Calculated properties

When RbCaSbI₆ (P312) is calculated with SCAN (remark: doubtful), the harmonic mean of the directional hole effective masses is 7.802 m_e.

When BaSr3SbBr5 (Imm2) is calculated with DFT-r2SCAN, the harmonic mean of the directional hole effective masses is 0.653 m_e and the maximum zone-centre vibrational frequency of the computational cell is 147.7 cm⁻¹.

We ran DFT-r2SCAN on KGeP (P3m1) and found that its harmonic mean of the directional hole effective masses is 0.412 m_e.

When K₃PbSe₃ (C2/m) is calculated with WC (remark: doubtful), the harmonic mean of the directional hole effective masses is 0.486 m_e.

We ran DFT-HSE06 on RbPN₂ (Fd3̄m) (remark: doubtful) and found that its harmonic mean of the directional hole effective masses is 0.673 m_e.

We ran mTASK on Sr₃SiO (Imma) and found that its harmonic mean of the directional hole effective masses is 0.240 m_e.

When ordered Ba₀.₅Ca₀.₅SeO₃ (R3̄) is calculated with r2SCAN+D3(BJ), the harmonic mean of the directional hole effective masses is 3.129 m_e.

When CuAl₃P₂Se₂ (P4̄m2) is calculated with DFT-r2SCAN, the harmonic mean of the directional hole effective masses is 0.669 m_e.

When CuAgGeS₂Te (Cm) is calculated with DFT-r2SCAN, the harmonic mean of the directional hole effective masses is 0.262 m_e.

When BaSr₂Sb₂ (P3̄m1) is calculated with DFT-r2SCAN (remark: doubtful: two programs disagree under PBEsol), the harmonic mean of the directional hole effective masses is 0.618 m_e.

We ran mTASK on Ca₄AsSe₂Cl (I4/mmm) (remark: doubtful) and found that its harmonic mean of the directional hole effective masses is 0.882 m_e.

We ran N12 on BiSbNb2O8 (P-1) (remark: doubtful) and found that its harmonic mean of the directional hole effective masses is 2.043 m_e.

We ran LAK on Al₆N₅P (P31m) (remark: doubtful) and found that its harmonic mean of the directional hole effective masses is 0.906 m_e.

We ran rVV10 on Ba₂TlNbO₆ (I4/m) (remark: doubtful) and found that its harmonic mean of the directional hole effective masses is 0.990 m_e.

We ran DFT-r2SCAN on ScAl₄As₅ (I4̄) and found that its harmonic mean of the directional hole effective masses is 0.571 m_e.

We ran mTASK on La₂YAlO₆ (R3̄) and found that its harmonic mean of the directional hole effective masses is 1.416 m_e.

We ran r2SCAN-L on LaMoN3 (Pmc21) and found that its harmonic mean of the directional hole effective masses is 0.978 m_e.

When Al2TeS4 (C2/m) is calculated with rev-vdW-DF2, the harmonic mean of the directional hole effective masses is 0.893 m_e.

We ran optB88-vdW on BaSrCdAs₂ (Cmc2₁) and found that its harmonic mean of the directional hole effective masses is 0.227 m_e.

We ran r2SCAN+D4 on Cs₅AgI₄ (I4/mmm) and found that its harmonic mean of the directional hole effective masses is 0.984 m_e.

We ran DFT-r2SCAN on ScY2AlO6 (C2/m) and found that its harmonic mean of the directional hole effective masses is 1.084 m_e.

When ordered ZrPtGe₀.₅Sn₀.₅ (R3m) is calculated with WC, the harmonic mean of the directional hole effective masses is 0.426 m_e.

We ran DFT-PBEsol on Rb₂SnH₆ (P3̄m1) and found that its harmonic mean of the directional hole effective masses is 0.773 m_e, its G_VRH is 12.55 GPa, its Hill-averaged Young's modulus is 30.70 GPa, its elastic modulus C11 is 41.85 GPa and its elastic modulus C12 is 11.55 GPa.

When RbGeSbBr₆ (P312) is calculated with r2SCAN+D3(BJ)-ATM (remark: doubtful), the harmonic mean of the directional hole effective masses is 5.361 m_e.

We ran EV93 on BaAsPN₄ (Cc) and found that its harmonic mean of the directional hole effective masses is 2.708 m_e.

When Na₂GaF₅ (P4/mmm) is calculated with PBEsol+D3(BJ) (remark: doubtful), the harmonic mean of the directional hole effective masses is 2.794 m_e.

We ran r2SCAN+D3(BJ)-ATM on Cd₂ThS₄ (Cmmm) and found that its harmonic mean of the directional hole effective masses is 0.504 m_e.

When ordered Sc₀.₅In₀.₅N (C2/m) is calculated with DFT-PBEsol (remark: doubtful), the harmonic mean of the directional hole effective masses is 0.602 m_e.

We ran optB88-vdW on Pb₃Zn₂S₅ (R3m) and found that its harmonic mean of the directional hole effective masses is 0.703 m_e.

When YGa₂AlAs₄ (I4̄2m) is calculated with DFT-PBEsol (remark: doubtful), the harmonic mean of the directional hole effective masses is 1.661 m_e.

We ran DFT-r2SCAN on Ag₂InGaGeO₆ (C2) and found that its harmonic mean of the directional hole effective masses is 1.808 m_e, its maximum zone-centre vibrational frequency of the computational cell is 652.7 cm⁻¹ and its mixing energy relative to Ag₂In₂GeO₆ and Ag₂Ga₂GeO₆ in the C2/m structure is 14.89 meV/atom.

When ScZnPO (R3̄m) is calculated with DFT (LDA), the harmonic mean of the directional hole effective masses is 0.295 m_e.